trigonal PdAuPtSn₂ in No. 156
functional: r2SCAN+rVV10
density of states within about 0.2 eV of the Fermi level: 0.332 states/eV per atom

rhombohedral ordered Si₀.₅Ge₀.₁₂₅Sn₀.₃₇₅ in No. 160, (0001) biaxial strain, ε∥ = +2%, ε⊥ = 0
functional: TM
density of states within about 0.2 eV of the Fermi level: 0.158 states/eV per atom

tetragonal W₂RhAl in No. 139, in the W₂RhCo lattice
functional: PBEsol
density of states within about 0.2 eV of the Fermi level: 0.683 states/eV per atom
mean Fermi velocity: 4.252 10⁵ m/s
Drude plasma energy (mean over directions): 5.289 eV
Drude plasma energy (in the basal plane): 5.842 eV
Drude plasma energy (along c): 3.959 eV
resistivity times mean free path, ρλ (mean over directions): 8.995 10⁻¹⁶ Ω m²

YPdAu4 in R3m
functional: HSE06
density of states within about 0.2 eV of the Fermi level: 0.425 states/eV per atom